Computed values

With r²SCAN, we obtain for an O atom (bonded to 1 In, 1 Ga and 1 Zn at 1.82 to 2.12 Å) in a-InGaZnO (In:Ga:Zn = 2:1:3) (melt-quench model no. 7, without defects) (remark: such values missed their lab check; a learned potential made the glass) a ¹⁷O quadrupolar coupling constant C_Q of 5.42 MHz and a η (EFG) of 0.69.

Calculations on CO on clean RuO$_{2}$(110) (non-dissociative adsorption, θ = 0.85 nm⁻²) with r2SCAN+rVV10 (remark: the slab's magnetism is unchecked; the slab's magnetism is probably much exaggerated) yield a net atoms-in-molecules (Bader) charge on the adsorbate of -0.09 e, a change in work function on adsorption (ΔΦ) of 0.20 eV and an adsorbate spin magnetic moment from Hirshfeld partitioning (absolute value) of 0.00 Bohr magnetons.